Computed values

[HISS] rhombohedral LaAlO3 (space group R-3c), Co on Al's site, net spin 2 μB at charge 0 and 3 μB at charge -1, in a metastable form at charge 0 (remark: a lower electronic state was found; such barriers missed their lab check, and real ones can be far lower): height of the crossing point above the initial-state minimum in the configuration coordinate diagram, electron capture at q = 0 = 1.02 eV, ΔEb for e⁻ capture (Marcus), initial charge state 0 = 1.08 eV, hole capture barrier from Marcus theory (initial charge state -1) = 0.21 eV